Computed values

At the HSE06 hybrid DFT level, silver phosphide (Ag₃P₁₁) (Cm) shows a calculated direct gap E_g,dir of 1.896 eV. According to HSE06 hybrid DFT, magnesium zinc cadmium oxide (Mg₂ZnCdO₄) (P-1) has a strong-absorption onset (α = 10 μm⁻¹) of 4.454 eV, a reflectance at 589 nm of 9.971 %, a refractive index at a wavelength of 589 nm of 1.923, an imaginary refractive index (589 nm) of 0.000, a refractive index at a wavelength of 193 nm of 2.112 and an imaginary refractive index (193 nm) of 0.496.